crystal & symmetry & functional & absorption of a small sphere in water (400 to 700 nm) [μm²/μm³] & absorption of a small sphere in water (700 to 1350 nm) [μm²/μm³] \\
\hline
SrLaIn & P3m1 & r2SCAN & 23 & 5.7 \\
YMg9Cu3 & C2/m & r2SCAN & 15 & 3.7 \\
YMgGa & P63/mmc & r2SCAN & 11 & 3.7 \\
Ni12Ge3Sb & P4/mmm & r2SCAN & 18 & 2.4 \\
La5TaN6 & C2/m & r2SCAN & 9.4 & 18 \\
Cu3ZnNi4O12 & Im-3 & r²SCAN+U & 19 & 11 \\
Sc2AuSi2 & P4/mbm & r2SCAN & 14 & 5.3 \\
CaPd6Ag6 & Immm & r2SCAN & 23 & 5.6 \\
TiMnFeSn & F-43m & r2SCAN & 14 & 4.7 \\
Sc2NiAg & P4/mmm & r2SCAN & 23 & 9.5 \\
Ti2Zn2In & Cmmm & r2SCAN & 18 & 5.3 \\
Ti3Nb2MoB4 & Amm2 & r2SCAN & 12 & 4.9 \\
Cu3AsS4 & P-43m & r2SCAN & 11 & 7.9 \\
Pd5TlP & P4/mmm & r2SCAN & 17 & 3.8 \\
Sn4Te3Se & Cmmm & r²SCAN+rVV10 & 8.2 & 1.7 \\
V2Ru2Ge & R-3m & r2SCAN & 6.4 & 3.6 \\
CaLaY2As4 & P2/m & r²SCAN+rVV10 & 16 & 11 \\
Sc2SiSe & Cmcm & r2SCAN & 16 & 7.8 \\
Ni2RuZnC & P4/mmm & r2SCAN & 20 & 4.0 \\
PtTl2 & I4/mcm & r2SCAN & 16 & 3.0 \\
ScPd2Cu & P4/mmm & r2SCAN & 9.9 & 2.7 \\
V3W3Ge2 & R32 & r2SCAN & 8.9 & 3.1 \\
Nb2RhS6 & C2/m & r²SCAN+rVV10 & 9.1 & 5.4 \\
BaMg2Ag2In2 & R-3m & r2SCAN & 21 & 5.9 \\